| compound | space group | case | theory | remark | result |
|---|---|---|---|---|---|
| hafnon (HfSiO4) | - | point defect Sn_Hf, net spin 1 μB at charge -1 and 0 μB at charge -2 | HSE06 | one charge is never the lowest (negative U); such barriers missed their lab check, and real ones can be far lower | classical capture barrier from the configuration-coordinate curves (electron capture at charge -1) 0.16 eV; Marcus capture barrier (electron capture at charge -1) 0.16 eV |
| titanium silicide (TiSi2) | Fddd, No. 70 | point defect P_i, P takes a site of Si and pushes that atom out, under 1 bar each of PH3 and H2, if no compound forms | r²SCAN+rVV10 on rescaled r²SCAN geometries | not checked against measurements; the lowest interstitial has a host atom off its site, which may take a high barrier to reach; in the undisturbed crystal it would dissolve less, bind to vacancies more strongly and perhaps move faster | log10 of the solubility in P atoms per host atom (100 °C) -22.8; log10 of the solubility in P atoms per host atom (400 °C) -11.9; log10 of the solubility in P atoms per host atom (800 °C) -6.8 |
| InAl7N8 | Cm | K on Al's site, an ordered alloy, on the 2a site with 4 N neighbours at a mean 1.91 Å | HSE06 | a lower state may be missing; a further charge may be stable | highest stable charge 1 e; lowest stable charge -2 e |
| adsorbate-free Ti(0001) | - | C atom (in C5H14NSi; bonded to 3 H and Si; one of 3 alike) of reacted SiMe3(NMe2) (split into C5H14NSi (on Ti) and H (on Ti)), coverage 0.84 per nm² | r²SCAN on r²SCAN+rVV10 geometries | other products may be lower | Bader charge of C (ground state) -0.71 e; range of the initial-state C 1s shifts over the like atoms (highest less lowest) 0.16 eV |
| amorphous Ga-Zn oxide (Ga:Zn = 1:1) | - | O atom (bonded to 4 Zn; 2.62 Å from the defect) at an O vacancy holding one H (charge -1; as H on metal; the missing O was bonded to 1 Ga and 3 Zn; nearest metals Zn at 1.7 Å, Ga at 1.7 Å, Zn at 1.8 Å, Zn at 2.1 Å and Zn at 3.7 Å) | r²SCAN | such values missed their lab check; a learned potential made the glass; it may ionize in a larger cell; metals trap two of the electrons; the sign means little, as η is near 1 | quadrupole coupling C_Q of ¹⁷O 2.16 MHz; field-gradient asymmetry η 0.94 |
| alpha-Ge | - | O_i-F_i pair, at the measured lattice, charge +1, Cs symmetry, local vibrational mode: the 3rd highest of 4, mainly a stretch of Ge-F | RPBE | - | harmonic wavenumber (64-site cell, one k-point) 423 cm-1 |
| hafnium boride (HfB2) | P6/mmm, No. 191 | vacancy-mediated migration of rhodium, on Hf's site, paired with a vacancy of Hf | optB86b-vdW on r²SCAN geometries | the same calculation in r2SCAN missed its lab check; may not be converged with the cell's size | activation energy of diffusion at a fixed vacancy concentration 4.47 eV |
| InP | P63mc | wurtzite structure, in shear on (10-10) along [-12-10], other stresses relaxed | r²SCAN | - | shortest In-P distance (among the unstrained crystal's neighbours, at the highest stress) 2.52 Å; longest In-P distance (among the unstrained crystal's neighbours, at the highest stress) 2.65 Å |
| a-In–Ga–Zn–O with cation ratio In:Ga:Zn = 5:1:6 | - | Ga atom (bonded to 4 O; 3.72 Å from the defect) at an O vacancy holding two H (charge 0; as two H on metals; the missing O was bonded to 4 Zn; nearest metals Zn at 1.9 Å, Zn at 1.9 Å, Zn at 1.9 Å, Zn at 2.2 Å and Ga at 3.5 Å) | r²SCAN | such values missed their lab check; a learned potential made the glass | quadrupole coupling C_Q of ⁷¹Ga -6.9 MHz; field-gradient asymmetry η 0.65 |
| initially bare Ta(110), after adsorbing 13.0 Cl per nm² | - | reaction Cl(g) → Cl(surface), 0.92 nm² cell | r²SCAN+rVV10 | this method missed its lab check | mean reaction energy (from zero up to this coverage) -4.24 eV |
| one Ar atom on free-standing monolayer 1H-MoS2 with two S vacancies, one in each face and as close as they can be | - | - | r²SCAN+rVV10 | r2SCAN+rVV10 missed its lab check on the few such cases measured; bonds of the sheet break open; new bonds form within the sheet | energy relative to the free gas (at the transition state for passing through) 6.24 eV; barrier to pass through the sheet from its physisorption well 6.39 eV |
| reaction MoO2Br2(g) + 9 SiH2I2(g) → MoSi2(s) + 2 SiI3OH(g) + 4 SiHI3(g) + SiBr2(g) + 6 H2(g) | - | - | ωB97M-V with measured sublimation enthalpies and rev-vdW-DF2's formation energy of the solid | this method missed its lab check | reaction enthalpy at 298 K -4.62 eV |